{"compound": "Cu₂MgSiSe₂S₂", "space_group": "C2, #5", "method": "r2SCAN, of the electrons alone, at long wavelengths", "linear birefringence": 0.113, "n": 2.568}
{"compound": "orthorhombic perovskite CaHfO₃", "method": "HSE06, of the electrons alone, at long wavelengths", "linear birefringence": 0.012, "n": 1.964}
{"compound": "chalcopyrite AgAlTe₂", "method": "HSE06, of the electrons alone, at long wavelengths", "linear birefringence": 0.023, "n": 2.669}
{"compound": "orthorhombic InVO₄", "method": "r2SCAN, of the electrons alone, at long wavelengths", "linear birefringence": 0.073, "n": 1.966}
{"compound": "α-WO₃", "space_group": "P4/nmm, #129", "method": "r2SCANh, of the electrons alone, at long wavelengths", "linear birefringence": 0.442, "n": 2.310, "measured": "WO3 (P21/c): size of the birefringence 0.42 (single crystal, 298 K, maximum birefringence, modified Chaulnes method), refractive index 2.3"}
{"compound": "cubic ZnS", "method": "r2SCAN, of the electrons alone, at long wavelengths", "linear birefringence": 0.000, "n": 2.330, "measured": "refractive index 2.26 (infrared ATR crystal); ZnS (wurtzite, P63mc): size of the birefringence 0.02"}
{"compound": "LaCu₃Se₃", "space_group": "P3̄1m, #162", "method": "HSE06, of the electrons alone, at long wavelengths", "linear birefringence": 0.134, "n": 2.857}
{"compound": "Ag₂HgO₂", "space_group": "P4₃2₁2, #96", "method": "HSE06, of the electrons alone, at long wavelengths", "linear birefringence": 0.254, "n": 2.353}